Computed values

| formula | space group | functional | magnetic moment [μB/atom] |
|---|---|---|---|
| Cu4NaS4 | P-3m1 | r2SCAN+rVV10 | 0.00 |